Computed values

## the gas-phase reaction Cu(Me-amd) → CuH + CH3NC(CH3)NCH2, Me-amd: N,N'-dimethylacetamidinate
transition-state theory on ωB97M-V//PBE0-D3(BJ) with Lindemann falloff results
remark: this method missed its lab check on main-group rates; the saddle lies below the separated products
upper-limit log10 k (k in s⁻¹) at 300 °C with 100 Pa of N₂ as bath gas: 3.0

## disilicon dinitride oxide in Cmc2₁, substitutional Y impurity at the Si site (Y_Si), Δμi = 0 for all elements, relative to the elemental phases
r2SCAN with HSE06 band edges results
remark: not converged with the cell's size; not checked against measurements
E_form (EF at midgap): 1.25 eV
ground-state defect charge for EF − EV = Eg/2: -1 e

## bare Mo(211) surface, recoil ejection of Mo from the surface, Mo PKA (outermost, 8 Mo–Mo bonds to the surface), E_PKA = 7.444 eV at 0° to the outward normal, 0.97 nm² cell, 0 K, 1 trajectory
r2SCAN molecular dynamics results
change in potential energy ΔU at t = 160.73 fs: 6.52 eV
change in potential energy ΔU at t = 208.73 fs: 6.73 eV

## single Re adatom on a free-standing pristine 1T-PtS₂ monolayer, adatom at its binding site
r2SCAN+rVV10 results
remark: this method missed its lab check
normal distance to the central plane of the 2D layer: 0.40 angstrom

## Ge(100)-2×1:H, with a single H on every dimer atom, reaction Ge-H* + SiH2Cl2 → Ge-SiH2Cl* + HCl, 1.28 nm² surface unit cell
r2SCAN+rVV10 results
remark: this method missed its lab check on barriers
activation barrier from the adsorbed state: 1.68 eV
transition-state level, with the zero of energy at the separated reactants: 1.38 eV

## formation of Mo(HI)(NH)I* from Mo(NH₂)I₂* on the Mo/N-terminated (001) surface of β-Mo₂N
rev-vdW-DF2 results
remark: this method missed its lab check; the program warned about an electronic state; the barrier may be far too high, as the path may not begin at the reactant's lowest pose; only an estimate, as no saddle converged
activation energy from the adsorbed reactant: 2.77 eV

## amorphous InGaZnO4 of low density (5.24 g/cm³), In atom (bonded to 5 O; 3.77 Å from the defect) at an O vacancy holding one H (charge +1; as H on metal; the missing O was bonded to 1 In, 1 Ga and 1 Zn; nearest metals Ga at 1.6 Å, Zn at 2.1 Å, In at 2.5 Å, Zn at 3.0 Å and In at 3.6 Å)
r2SCAN results
remark: such values missed their lab check, which had only other elements; a learned potential made the glass
quadrupole coupling constant C_Q of ¹¹⁵In: 198 MHz
EFG asymmetry parameter η: 0.88

## zinc-blende GaAs in F-43m, interstitial O, charge 0, atom: O with 1 As at 1.76 Å and 1 Ga at 1.83 Å, part of the defect
PBEsol ΔSCF on r2SCAN geometries results
remark: such values missed their lab check; one k-point can split like atoms by about 0.3 eV; less sure, as charge may have moved towards the hole
O 1s binding energy minus that of oxygen substituting for arsenic in charge state +1: -0.92 eV

## reduced-density amorphous SiO₂, one H2O molecule, lowest-energy site in one cell, centered 3.02 Å from the nearest atom of the pristine glass, shortest contact H–O 2.21 Å
r2SCAN on r2SCAN+rVV10 geometries results
remark: not checked against measurements; the glass is a bond-switching model
incorporation energy relative to the isolated gas species (negative if bound): -0.34 eV

## wurtzite-type AlN with yttrium substituted on 8.33% of the cation sites, film orientation (0001), +2% biaxial strain, single quasi-random Al₄₄Y₄N₄₈ supercell, mono-domain
r2SCAN results
remark: not checked against measurements
stiffness matrix element C11: 327 GPa
stiffness matrix element C12: 114 GPa
stiffness matrix element C13: 108 GPa
stiffness matrix element C33: 284 GPa
stiffness matrix element C44: 118 GPa

## gaseous ZnEt2(NMe3), name: diethyl(trimethylamine)zinc
binary-encounter-Bethe (BEB) theory on Hartree-Fock orbitals with an ωB97M-V threshold results
remark: not checked against measurements
Maxwellian-averaged ionization rate coefficient at an electron temperature of 2 eV: 7.7e-16 m³/s
Maxwellian-averaged ionization rate coefficient at an electron temperature of 3 eV: 5.3e-15 m³/s
Maxwellian-averaged ionization rate coefficient at an electron temperature of 5 eV: 3.2e-14 m³/s
Maxwellian-averaged ionization rate coefficient at an electron temperature of 10 eV: 1.7e-13 m³/s

## bare W(110) surface, reaction HfCp(NMe2)3 → Hf(C5H5)(NMe2)2* + NMe2* (HfCp(NMe2)3 = (cyclopentadienyl)tris(dimethylamido)hafnium) at a full inhibitor layer of trimethylamine (bound by NMe3 → C3H8N* + ½ H2; 3.4 per nm²), less one molecule per cell,, 1.48 nm² surface unit cell
optB88-vdW//r2SCAN+rVV10 results
remark: not checked against measurements; from a constrained structure, not a true saddle; the inhibitors move aside, over an unknown barrier
transition-state level, with the zero of energy at the separated reactants: 2.34 eV
activation barrier from the adsorbed state: 3.56 eV
increase in TS energy caused by the inhibitor, relative to the uninhibited surface, each at its best site: 4.58 eV